Simulation summary

Compound  Symmetry  Functional  Plasma frequency [eV]  Rms Fermi velocity [×10⁵ m/s]  Resistivity times mean free path [×10⁻¹⁶ Ω m²]  Lowest plasma frequency [eV]  Highest plasma frequency [eV]  Resistivity times mean free path along best axis [×10⁻¹⁶ Ω m²]
BaTl2  P63/mmc  r2SCAN  1.71  5.93  110  1.31  1.88  95.1
Ti6AuZn5  Cmmm  r2SCAN  3.87  4.22  14.6  2.67  4.82  9.32